Simulation summary

compound, space group, theory, remark, hole effective mass mh* harmonically averaged over directions [m0], Voigt–Reuss–Hill shear modulus [GPa], polycrystalline Young's modulus (Hill) [GPa]
Be3ZnO3Se, #6, AM05, doubtful, 0.440, 52.13, 134.8